First-principles data

ThCr2Si2-type Ir2SmSi2
functional: r²SCAN
modulus of rigidity: 115 GPa
Young's modulus (Y): 285 GPa

VCuS3 (No. 31)
functional: r²SCAN
E_form: -0.69 eV atom⁻¹

Te4O9 (No. 148)
functional: HSE06
computed electronic band gap: 3.60 eV

Sr2Nb2O7 (strontium pyroniobate) (No. 92)
functional: HSE06
computed Eg (direct): 2.32 eV
experiment: Sr2Nb2O7 ((110) layered perovskite, Cmc21): band gap 4.1 eV

MgCa3O (No. 221), (211) facet
functional: r²SCAN
work function: 2.80 eV

AlHf2C (No. 63)
functional: r²SCAN
bulk modulus: 153 GPa

AlSc3Mn2O8 (No. 212)
functional: r2SCAN+U
modulus of rigidity: 71 GPa
Young's modulus (Y): 187 GPa

Ag2Al2Te3Se (C2)
functional: r2SCAN+rVV10
computed electronic band gap: 1.63 eV

ordered K0.5Na0.5S2 (No. 122)
functional: HSE06
computed electronic band gap: 3.09 eV

Ni7Si (No. 212)
functional: r²SCAN
mean energy for a set of vacant lattice sites: 1.18 eV

Nb3Ta2C4 (No. 12)
functional: r²SCAN
atomic volume: 12.2 A^3/atom

ThNd2O4Te (No. 123)
functional: HSE06
remark: without spin-orbit coupling
minimum vertical separation between the two lowest conduction bands near the CBM (HSE06, up to 5 eV): 1.07 eV

GaScZnO4 (No. 10)
functional: HSE06
computed electronic band gap: 4.26 eV

TaNbInC (P63/mmc), (0001) surface
functional: r²SCAN
surface energy γ: 0.95 J/m2

ordered WSe0.5S1.5 (No. 194)
functional: r2SCAN+rVV10
E_form: -0.84 eV atom⁻¹

Li4CaCr3O12 (I-42d)
functional: r²SCAN
atomic volume: 11.3 A^3/atom

Ag2Pt3B (No. 63), (010) facet, slab: large
functional: learned potential, on a structure that it relaxed and DFT didn't
E_ads of OH (MLIP energy and geometry, no DFT relaxation): -0.69 eV
E_ads of OOH (MLIP energy and geometry, no DFT relaxation): 3.81 eV
OH adsorption energy minus OOH adsorption energy from a machine learning potential on its own optimised structure without DFT reoptimisation: -4.50 eV

AlMnZr (No. 74), compare: structure
functional: LDA against the same structure relaxed again
ΔE (LDA) relative to the lower-lying structure reported for this attempt: 19 meV/atom

AlCu4Ba2Si (No. 164)
functional: r²SCAN
modulus of rigidity: 23 GPa
Young's modulus (Y): 61 GPa

Ti2HfKN4 (No. 11)
functional: r²SCAN
atomic volume: 11.9 A^3/atom

RuOsP4 (P2/m)
functional: HSE06
computed electronic band gap: 1.18 eV

Hf7ScN10 (No. 6), (103) facet
functional: r²SCAN
surface energy γ: 1.41 J/m2

Ti3Ir2AlO (Fd-3m), (211) surface
functional: PBEsol
surface energy γ: 2.41 J/m2

Ta3BiY12O28 (No. 3)
functional: r2SCANh
net magnetization: 0.00 μB/atom

SrZnSi (P63/mmc)
functional: r²SCAN
atomic volume: 23.8 A^3/atom

ZnPt2Ni (No. 123)
functional: r²SCAN
atomic volume: 13.6 A^3/atom

Sc2Mn6O9 (No. 162)
functional: r²SCAN
volumetric mass density: 4.86 g/cc
energy relative to competing phases: 73 meV/atom
cohesive energy (E_coh): 5.53 eV atom⁻¹

Nb4O5 (No. 137)
functional: r²SCAN
energy relative to competing phases: 14 meV/atom

Ga6InNi6Hf (No. 166), (11-20) facet
functional: the study of adsorption in HSE06+D4 (starting from r2SCAN+rVV10's structures)
ΔE_ads of C (HSE06-D4): 2.37 eV

Al16CdNi31Hf16 (No. 217)
functional: PBEsol
net magnetization: 0.00 μB/atom

Ta2HfN2Se2 (No. 164)
functional: r²SCAN
volumetric mass density: 10.98 g/cc
energy relative to competing phases: 127 meV/atom
cohesive energy (E_coh): 6.59 eV atom⁻¹

PtSn4Te2 (P-3m1)
functional: r²SCAN
atomic volume: 28.3 A^3/atom